Computed values

Calculations on a substitutional O impurity at the N site adjacent to a substitutional O impurity at the N site in AlN (charge +1, spin 1/2, about Cs symmetry, nucleus: Al with 3 N at 1.85 to 1.88 Å and 1 O at 1.87 Å, 3.21 Å from the atom with the most spin, mean of 2 alike) with DD-PBE0 on HSE06 geometries (remark: this charge is never the stable one) yield a quadrupole coupling eQVzz/h of ²⁷Al of 10.5 MHz and a net spin on the atom (in its Voronoi cell) of 0.010 electrons.
Calculations on a substitutional F impurity at the O site adjacent to interstitial H in theta-Al2O3 (charge -1, spin 1/2, on the O site with 3 Al at a mean 1.83 Å, about C1 symmetry, nucleus: Al with 6 O at 1.79 to 2.03 Å, 3.24 Å from the atom with the most spin) with HSE (remark: this charge is never the stable one) yield a quadrupole coupling eQVzz/h of ²⁷Al of -7.81 MHz, a field-gradient asymmetry η of 0.53, a net spin on the atom (in its Voronoi cell) of 0.013 electrons, a net s spin on the atom (in its PAW sphere) of 0.008 electrons, a net p spin on the atom (in its PAW sphere) of 0.005 electrons and a net d spin on the atom (in its PAW sphere) of 0.002 electrons.